According to PBEsol+D3(BJ), SrZnP (space group C2/m) has a calculated E_g of 0.56 eV.
According to r²SCAN, Ti4Fe (space group I4/m) has a density of 5.359 g cm⁻³, a mean nearest-neighbour (NN) spacing of 2.551 Å, an a of 7.148 Å, a lattice parameter c of 3.000 Å and a mean distance d_avg of the 8 nearest atoms from the Fe site of 2.551 Å.
At the HISS level, ordered CuIn0.5Ga0.5S2 (space group I-4) (remark: without LO-TO splitting) shows a highest-frequency Γ mode without LO–TO splitting of 362 cm⁻¹.
At the rSCAN level, VMnSi2 (space group F-43m) (remark: doubtful) shows a net magnetic moment μ of 0.19 Bohr magnetons per atom.
At the HSE12s level, Co2TiSi2 (space group I4/mmm) shows a D(E) averaged from about 0.2 eV below to about 0.2 eV above E_F of 0.335 states/eV per atom.
At the r²SCAN level, YRbO2 (space group R-3m) shows a median photon energy of the optical transitions of 9.139 eV.
At the optB88-vdW level, TaAu (space group P4/nmm) shows a D(E) averaged from about 0.2 eV below to about 0.2 eV above E_F of 0.800 states/eV per atom and an average Fermi velocity of 4.991 10⁵ m/s.
At the r²SCAN level, A15 Cr3Si (under biaxial strain of -1.2% in the (110) plane) shows a lowest Γ-point phonon frequency excluding acoustic modes (imaginary reported as negative) of 224.2 cm⁻¹.